Calculated properties

Compound & Case & Functional & Result \\
\hline
second transition state in the aqueous cleavage of the Al-N bond of [Al(OH)3-NH2]⁻ (a cluster model of AlN in an alkali) by H2O2 (keeping its O-O bond) & 3 further explicit waters, etchant at 1 mol/L, a path on which the metal first binds the new group; at this point: Al-N breaks & ωB97M-V/SMD//B3LYP-D4 & Wiberg index of the scissile Al–N bond to the leaving group 0.10; IAO net charge q(Al) of the central atom 1.46 e; IAO charge on the leaving N -0.84 e \\
first intermediate in the aqueous cleavage of the Al-N bond of Al(OH)2(H2O)-NHAl(OH)2(H2O) (a cluster model of AlN) by HF2⁻ with NH4⁺ & 3 further explicit waters, etchant at 1 mol/L, its parts already together, a path on which the metal first binds the new group; at this point: with the bond whole and a new group other than water on the metal & ωB97M-V/SMD//B3LYP-D4 & Wiberg index of the scissile Al–N bond to the leaving group 0.45; IAO net charge q(Al) of the central atom 1.52 e; IAO charge on the leaving N -1.05 e; Wiberg index of the Al–F bond just formed 0.43 \\